Formula  Space group  Case  Functional  Result
Ca2RhPt3  No. 166  -  DFT (r2SCAN)  lowest optical phonon at the zone centre (negative if imaginary) 79.37 cm⁻¹
CsRb2LiF4  No. 44  -  hybrid DFT (HSE06)  lowest optical phonon at the zone centre (negative if imaginary) 34.46 cm⁻¹
AuAgCuZn  No. 216  -  DFT-PBEsol  lowest optical phonon at the zone centre (negative if imaginary) 111.9 cm⁻¹; electron-phonon coupling constant λ 0.367; electrons' mean free path at 300 K 14.03 nm
Be2Hg4TeSe5  No. 8  -4.5% equibiaxial strain in (001)  DFT (r2SCAN)  lowest optical phonon at the zone centre (negative if imaginary) 23.66 cm⁻¹
ZrTiPd  P4/nmm  +0.8% biaxial strain in the (001) plane  DFT (r2SCAN)  lowest optical phonon at the zone centre (negative if imaginary) 83.00 cm⁻¹
CoTeI  No. 59  at 2 GPa  r²SCAN+rVV10  lowest optical phonon at the zone centre (negative if imaginary) 54.92 cm⁻¹
La2NiZnSi2  Pmm2  -  PET-OMat-S (machine-learned potential)  lowest optical phonon at the zone centre (negative if imaginary) 76.94 cm⁻¹
SrIn2O4  No. 62  -2% equibiaxial strain in (010)  DFT-PBEsol  lowest optical phonon at the zone centre (negative if imaginary) 72.11 cm⁻¹; mean electronic relative permittivity 4.662; long-wavelength refractive index (mean over directions) 2.159